PBEsol gives the band of the Si-O stretch of OH bonded to Si (mixed with the bend of OH bonded to Si; the lower in wavenumber of 2 such; one mode per cell) at the reacting site before the step O-HfCl2(OH)* + H2O → O-HfCl(OH)2* + HCl (earlier: HfCl4 binds at O-H and loses Cl as HCl, then H2O replaces the grafted group's Cl with OH, releasing HCl) on alpha-cristobalite SiO₂ (101) surface carrying 4.9 × 10¹⁴ single silanols/cm² (1.6 nm² supercell) a mean length of the bonds involved in the stretch of 1.620 Å.

PBEsol predicts that the band of the antisymmetric C-H stretch of CH3 bonded to N (one mode per cell) at the reacting site after the step N-Hf(NH2)(NEtMe)2* + NH3 → N-Hf(NH2)2(NEtMe)* + HNEtMe (earlier: Hf(NEtMe)4 binds at N-H and loses NEtMe as HNEtMe, then NH3 replaces the grafted group's NEtMe with NH2, releasing HNEtMe) on β-Si₃N₄(0001) (NH₂: 6.0 nm⁻², NH: 6.0 nm⁻²) (1.5 nm² supercell) (remark: the product may have lower forms) has a mean length of the bonds involved in the stretch of 1.104 Å.

rev-vdW-DF2 predicts that the band of the O-H stretch of weakly hydrogen-bonded OH bonded to two Hf (one mode per cell) at the reacting site after the step O-H* + O-HfCl3* → (O)2HfCl2* + HCl (earlier: HfCl4 binds at O-H and loses Cl as HCl) on amorphous HfO₂ with 6.7 OH/nm² (1.2 nm² supercell) (remark: one small patch, and a learned potential made the glass; the product may have lower forms) has a mean length of the bonds involved in the stretch of 0.982 Å.

PBEsol predicts that the band of the symmetric Mo-O stretch of O bonded to three Mo (one mode per cell) at the reacting site after the step OMe* → O* + CH3* (earlier: OMe is adsorbed alone) on Mo(110) (clean) (1.1 nm² supercell) (remark: the product may have lower forms) has a mean length of the bonds involved in the stretch of 2.047 Å.

rev-vdW-DF2 predicts that the band of the antisymmetric N-C stretch of CH3 bonded to N (2 modes per cell) at the reacting site after the step Si-H* + HfCp(NMe2)3 → Si-Hf(C5H5)(NMe2)2* + HNMe2 on Si(100)-(2×1):H with one H bonded to each Si of every dimer (1.2 nm² supercell) (remark: the product may have lower forms) has a mean length of the bonds involved in the stretch of 1.453 Å.

r²SCAN+rVV10 gives the band of the O-H stretch of weakly hydrogen-bonded OH bonded to two Zn (one mode per cell) at the reacting site after the step O-H* + SiH3(NiPr2) → O-SiH3* + HNiPr2 on amorphous InGaZnO₄ with 6.9 OH/nm² (1.2 nm² supercell) (remark: one small patch, and a learned potential made the glass; the product may have lower forms) a mean length of the bonds involved in the stretch of 0.969 Å, a longitudinal interatomic force constant (Cartesian IFC) of the bond of 46.9 eV/Å² and a length of the H···O hydrogen bond of 2.32 Å.